DFT results

According to DFT (PBEsol), C54 TiSi2 has a D(E) averaged from about 0.4 eV below to about 0.4 eV above EF of 0.368 states/eV per atom.

According to r2SCAN+SOC, Nb5In2 (C2/m) has an average volume per atom of 19.0 Å^3/atom.

According to HISS, a Ni-on-Nb substitution (Ni_Nb) in 1T-NbSe2 (with 25% nickel) has a D(E) averaged from about 0.4 eV below to about 0.4 eV above EF of 0.426 states/eV per atom.

According to BEEF-vdW, a (100) slab of Tl2PtCl5Br (I4mm) (13.8 Å thick film) has a calculated minimum direct band gap of 1.740 eV.

According to DFT-LDA, a neutral Ag vacancy in AgGeAsO5 (C2/c) (32-atom cell, from the pure elements) (remark: doubtful: it includes the strain energy of another functional's geometry) has an E_f of 0.62 eV.

According to r2SCAN meta-GGA, the (11-20) surface of CaPuO4 (R-3m) (3.8 Å film) has a highest spin magnetic moment among all atomic sites of 2.414 μB.

According to MACE-MPA-0 (machine-learned potential), Ti substituting for Ga (site 2 of 3) in InGa5Sb6 (P2) (1 in 10) has an energy of substitution of 1.01 eV.

According to DFT (PBEsol), the (10-10) surface of ZrCu2Sn (P63/mmc) (11.1 Å film) has a work function of 3.66 eV.